triclinic Ca4Lu2O7 [#2] | r2SCAN meta-GGA | formation energy: -3.4 eV atom⁻¹
orthorhombic CaLu2HfSe6 [#63] | r2SCAN meta-GGA | average volume per atom: 28 A^3/atom
rhombohedral Tl4AgNb3O14 [#166] | r2SCAN meta-GGA | average volume per atom: 13 A^3/atom
hexagonal Ba3SiO [#185] | HSE06 hybrid DFT | average volume per atom: 31 A^3/atom
YAg6F12 [R-3] | r2SCAN meta-GGA | formation energy: -1.9 eV atom⁻¹
monoclinic LiSr3AlSb2Se2 [#14] | r²SCAN+rVV10 | G: 29 GPa | tensile modulus: 71 GPa
Cu2MgSiSe3S [Cm], (001) surface | r2SCAN meta-GGA (remark: may be polar) | γ_surf: 1.0 J/m²
Na2CaAl2SiO4(PO4)2 [Ibca] | r2SCAN meta-GGA | theoretical density: 3.51 g cm⁻³ | signed distance to the hull of all other phases (positive above): 40 meV/atom | cohesive energy Ec: 5.72 eV atom⁻¹
trigonal SrY4Si3O13 [#147] | r2SCAN meta-GGA | calculated electronic band gap: 5.4 eV
triclinic CoTa2F12·2H2O [#2] | r²SCAN+rVV10 | calculated electronic band gap: 2.0 eV
tetragonal CuMg30MnO32 [#123] | r²SCAN+U | K0: 167 GPa
CsLiB2C14 [Pmmm] | DFT-LDA | K0: 121 GPa